Simulation summary

Ca3La3As2PS3 [Cm] by HISS → harmonic mean of the directional hole effective masses 0.625 m0, arithmetic mean of the Voigt and Reuss shear moduli 40.42 GPa, VRH-averaged elastic modulus E 99.64 GPa, highest zone-center phonon frequency of the computed cell 258.9 1/cm, alloy formation enthalpy from the R3m parent compounds CaLaAsS and CaLaPS 1.010 meV per atom, Poisson's ratio (Hill) 0.233
intermetallic PdNi5 [Cmmm] by DFT-PBEsol → atomic volume 11.2 A^3/atom
CsBiSeTe [R3m] by mBEEF → electron effective mass 0.19 m0
Cs2ZnCl4F [P4/mmm] by DFT-r2SCAN → DOS within ~0.4 eV of E_F 1.608 states/eV per atom, highest zone-center phonon frequency of the computed cell 235.8 1/cm
BaCuAl2 [R-3m], on the lattice of BaPtAl2 by HSE12s → DOS within ~0.2 eV of E_F 0.672 states/eV per atom, mean Fermi velocity ⟨v_F⟩ 4.574 10⁵ m/s
In6NP5 [P3m1] by DFT-PBEsol → second-order elastic constant C44 27.82 GPa, Poisson's ratio (Hill) 0.310, empirically estimated Vickers hardness 4.676 GPa, longitudinal sound speed in the polycrystalline material 4.734 km s⁻¹, isotropic aggregate V_S 2.485 km s⁻¹, Debye temperature Θ_D from the average sound velocity 288.2 K
Sc3Y2N5 (scandium yttrium nitride) [Immm] by PET-OMAD-S (machine-learned potential) → arithmetic mean of the Voigt and Reuss shear moduli 139.6 GPa, VRH-averaged elastic modulus E 333.0 GPa, Poisson's ratio (Hill) 0.193, longitudinal sound speed in the polycrystalline material 8.464 km s⁻¹, isotropic aggregate V_S 5.223 km s⁻¹, Debye temperature Θ_D from the average sound velocity 740.7 K
intermetallic TaPdCu [P-6m2], on the lattice of TaNiCu by r2SCAN+rVV10 → resistivity–mean free path product in the basal plane 8.824 10⁻¹⁶ Ω m², ρλ along the c-axis 5.615 10⁻¹⁶ Ω m²
MgCN2 [P63/mmc], +2.25% shear strain between [1-100] and [11-20] by DFT-PBEsol (remark: doubtful) → c-axis lattice thermal conductivity at room temperature 17.09 W m⁻¹ K⁻¹
MgAuZn2Se4 (magnesium gold zinc selenide) [I-42m], -1.2% biaxial strain in the (001) plane by PET-OMAD-S (machine-learned potential) → total energy per atom referenced to zero strain 0.884 meV per atom, direction-averaged in-plane stress σ_ip (positive for tension) -0.509 GPa
GeBi2SeTe3 [R3m], +3.6% biaxial strain in the (11-20) plane by BEEF-vdW → atomic volume 35.5 A^3/atom
Rb2BaMgSb2 (rubidium barium magnesium antimonide) [P-4m2] by AK13 (remark: doubtful) → harmonic mean of the directional hole effective masses 3.214 m0
trirutile ZnTa2O6, +3% uniaxial strain along [001] by MACE-MPA-0 (machine-learned potential) → total energy per atom referenced to zero strain 8.753 meV per atom, σ (uniaxial, tension positive) 7.760 GPa
Zn2Hg2SeTe3 [Pmm2] by Stillinger-Weber (force field) → bulk elastic modulus 50 GPa
Pd9InSb2 (palladium indium antimonide) [P-3m1], +2.25% shear strain between [0001] and [1-100] by SevenNet-0 (machine-learned potential) → total energy per atom referenced to zero strain 0.736 meV per atom, shear stress σ_s 0.624 GPa
intermetallic Sr2PtAu [P4/mmm] by PET-OMat-S (machine-learned potential) → arithmetic mean of the Voigt and Reuss shear moduli 21.06 GPa, VRH-averaged elastic modulus E 54.73 GPa, second-order elastic constant C11 76.67 GPa, second-order elastic constant C12 31.47 GPa, second-order elastic constant C13 29.77 GPa, second-order elastic constant C33 74.10 GPa
CdBe2S2Se [Imm2], -0.8% uniaxial strain along [100] by DFT-r2SCAN → maximum first-shell Se–neighbour separation r_max 2.240 Å, average transverse strain 0.172 %
RuCuTi2 [Fm-3m] by DFT (LDA) → formation energy from the elements -0.36 eV atom⁻¹
LaInS2 (lanthanum indium sulfide) [R-3m] by DFT-r2SCAN → min. optical phonon freq. at Γ (imag. as negative) 37.49 1/cm
Na2MgHgF6 (sodium magnesium mercury fluoride) [R3], -0.5% uniaxial strain along [1-100] by DFT-r2SCAN → a 5.600 Å, cell length c 14.56 Å, crystallographic density D_x 4.832 g/cm3, mean nearest-neighbour (NN) spacing 2.071 Å, minimum first-shell distance around Na 2.216 Å, maximum first-shell Na–neighbour separation r_max 2.377 Å
intermetallic Ca3Ag [P-6m2] by DFT (LDA) → DOS within ~0.2 eV of E_F 0.869 states/eV per atom
spinel Zr3N4 by DFT-HSE06 → calculated band gap E_g 1.57 eV; vs experimental value: Zr3N4 (phase not stated): band gap = 2.2 eV (approximate value)
NaSr2InI2Br4 [P1] by DFT-r2SCAN → electron effective mass 1.05 m0
In3GaP3Sb [R3m] by DFT-PBEsol (remark: doubtful: the gap is so narrow that the bands may be crossed or inverted) → calculated minimum vertical band gap 0.019 eV
Ba2CaO3 [C2/c] by DD-RSH-CAM → calculated minimum vertical band gap 5.865 eV
TiPtSSe3 [Pm] by BEEF-vdW → bulk elastic modulus 21 GPa
V2SiO5 [I4_1/amd], -4.5% uniaxial strain along [001] by MACE-MPA-0 (machine-learned potential) (remark: without LO-TO splitting) → highest Γ-point phonon frequency 901 1/cm
Sr3CaSe8 (strontium calcium selenide) [P2], +2.4% uniaxial strain along [001], other dimensions held by DFT-PBEsol → total energy per atom referenced to zero strain 2.771 meV per atom, σ (uniaxial, tension positive) 1.337 GPa
YSc2In2N5 [R-3m], -1.5% biaxial strain in the (0001) plane by DFT-r2SCAN → atomic volume 12.3 A^3/atom
PbCd4TeSe4 [Cm] by DFT-r2SCAN (remark: doubtful: two programs disagree under PBEsol) → a 22.96 Å
CdZn4Te5 (cadmium zinc telluride) [R3m] by Stillinger-Weber (force field) → atomic volume 29.4 A^3/atom
Si3Ge [Fm-3m] by DFT (LDA) (remark: doubtful: the k-mesh, or the interpolation on it, may be too coarse) → DOS within ~0.2 eV of E_F 0.448 states/eV per atom, mean Fermi velocity ⟨v_F⟩ 14.44 10⁵ m/s